* perovskite CaTiO3 supercell of 8 formula units with 2 Ca replaced by Y and another 1 Ca removed, lowest arrangement found, stress-free, space group Pm, pseudocubic axes a ≤ b ≤ c: PBEsol (remark: the same calculation in PBEsol on the r2SCAN+rVV10 structure missed its lab check) ion-clamped dielectric constant in the a direction 6.17, high-frequency dielectric constant along b 5.96, c-axis electronic dielectric constant 6.05
* theta-aluminum oxide, N_O, charge 0, spin 1/2, on the O site with 3 Al at a mean 1.79 Å, about Cs symmetry, nucleus: O with 3 Al at 1.75 to 1.88 Å, 2.76 Å from the atom with the most spin, mean of 2 alike: HSE06 ¹⁷O isotropic hyperfine coupling constant -1.73 MHz, ¹⁷O anisotropic hfi parameter (A∥ − a)/2 -2.31 MHz, ¹⁷O quadrupole coupling constant 2.97 MHz, η_EFG 0.15, Voronoi spin population of the atom 0.011 electrons, PAW-sphere p spin population of the atom 0.009 electrons
* H-terminated Ge(100)-(2×1) (one H per dimer atom), etch step (*Ge)2(*GeH)GeH + HF(g) + H2O(g) → (*Ge)(*GeH)GeHF + *GeH + H2O(g) (HF breaking the Ge-Ge back bond, with H2O as the proton's relay), 1.28 nm² cell: r²SCAN+rVV10 Ge-F distance at the transition state (a bond that the reaction forms) 1.84 Å, O-H distance at the transition state (a bond that the reaction forms) 1.01 Å, Ge-H distance at the transition state (a bond that the reaction forms) 1.87 Å, scissile F–H bond length in the transition structure 1.49 angstrom, scissile O–H bond length in the transition structure 1.17 angstrom, TS bond distance of the Ge–Ge bond cleaved in the reaction 3.48 angstrom
* β-Si3N4(0001) with 6.0 NH2 and 6.0 NH per nm², Hf atom (in H6HfN3; bonded to 3 N, and to 2 N of the surface) of the adsorbed product of the step N-Hf(NH2)2(NEtMe)* + NH3 → N-Hf(NH2)3* + HNEtMe (earlier: Hf(NEtMe)4 binds at N-H and loses NEtMe as HNEtMe, then NH3 replaces the grafted group's NEtMe with NH2, releasing HNEtMe (twice)), coverage 0.67 per nm²: r²SCAN+rVV10 (remark: the product may have lower forms) minimum Hf–N bond length 2.04 angstrom, largest bonded Hf–N distance 2.10 angstrom, minimum adsorbate–substrate bond length d(Hf–N) 2.13 angstrom, maximum Hf–N bond distance to the substrate 2.53 angstrom, height relative to the topmost heavy atom of the surface before adsorption 1.5 angstrom